{"formula": "a perfect crystal of fcc Cu", "case": "pulled normal to (310) at 0 K with the lateral lattice held and no shear, in its smallest cell, which allows no slip", "xc": "r²SCAN", "mean lateral stress (at the highest normal stress, tension positive) [GPa]": 17.0}